Computed values

DFT-LDA run on orthorhombic Co1 H3 Sc1 (Cmcm, orthorhombic) (remark: doubtful: the average over energy may be far from the value at the Fermi level itself, and can even change the other way) finished: density of states within about 0.4 eV of the Fermi energy = 0.281 states/eV per atom
DFT (PBEsol) run on tetragonal Ag1 Au1 Mn1 (100) (I4mm, tetragonal), 5.0 Å film finished: γ_surf = 1.56 J/m2
DFT (PBEsol) run on KLaNb2O6 (I-42m), (100) surface, 11.3 Å film finished: γ_surf = 1.26 J/m2
HSE06 hybrid DFT run on monoclinic Cd2 Pb1 Se3 (C2/c, monoclinic), neutral F_i center, 36-atom cell finished: calculated largest energy gap near the Fermi level = 0.694 eV, calculated HOMO-LUMO gap = 0.000 eV
r2SCAN meta-GGA run on Fe5B2Si (I4/mcm) finished: density of states within about 0.4 eV of the Fermi energy = 0.534 states/eV per atom, spin polarisation near the Fermi level = -41.79 %, largest local spin magnetic moment μ_spin = 2.610 μB
DFT-LDA run on orthorhombic Mg2SiO4 (magnesium orthosilicate) (Cmc21, orthorhombic), H_O center (site 1 of 4), 1 in 24 finished: net magnetic moment of the simulation cell (spin only) = 1 μB, largest local spin magnetic moment μ_spin = 0.213 μB
HISS run on monoclinic Cd2 O1 S1 (010) (Cm, monoclinic), 5.8 Å film (remark: doubtful: it includes the strain energy of another functional's geometry) finished: γ_surf = 0.56 J/m2
AM05 run on orthorhombic Ba1 Zn5 (Cmcm, orthorhombic), La_Ba center, 1 in 4 finished: density of states within about 0.4 eV of the Fermi energy = 0.385 states/eV per atom
r2SCAN meta-GGA run on tetragonal As2 Ba1 Nb1 Rh1 (100) (I-4m2, tetragonal), 12.2 Å film finished: calculated bandgap energy = 0.00 eV
r²SCAN+rVV10 run on orthorhombic Mo2 S8 Ta1 V1 (Pmm2, orthorhombic), Nb_Mo center (site 2 of 2), 1 in 4 finished: density of states within about 0.4 eV of the Fermi energy = 0.505 states/eV per atom
r2SCAN meta-GGA run on monoclinic O1 Sc6 Zr2 (C2/m, monoclinic) finished: average volume per atom = 21.3 Å³/atom
DFT (PBEsol) run on tetragonal Ge1 Sb2 Ti5 (I4/mcm, tetragonal) (remark: without LO-TO splitting) finished: highest phonon wavenumber at q = 0 (without LO–TO splitting) = 331 1/cm
HSE06 hybrid DFT run on tetragonal Gd1 Ni2 O4 (I41/a, tetragonal), neutral Ni_Gd center, 28-atom cell, from the pure elements (remark: doubtful: it includes the strain energy of another functional's geometry) finished: defect formation energy = 7.77 eV
PET-OMat-S (machine-learned potential) run on orthorhombic GaF3 (gallium fluoride) (Cmcm, orthorhombic), neutral Va_F center (site 4 of 4), 24-atom cell, Ga-rich finished: defect formation energy = 1.75 eV
MACE-MPA-0 (machine-learned potential) run on tetragonal Ni1 Pt2 W1 (100) (I4/mmm, tetragonal), 7.6 Å film finished: γ_surf = 2.29 J/m2
HSE06 hybrid DFT run on tetragonal Bi1 Ca4 O1 Pt1 (I4mm, tetragonal), Cl_O center, 1 in 5 finished: density of states within about 0.4 eV of the Fermi energy = 0.279 states/eV per atom